Task: estimate the HISS+SOC result for orthorhombic AuSrZn (Imma).
Answer: calculated band gap E_g 0.00 eV

Task: estimate the rVV10 result for tetragonal Nb5Ru (P4/mmm).
Answer: calculated band gap E_g 0.00 eV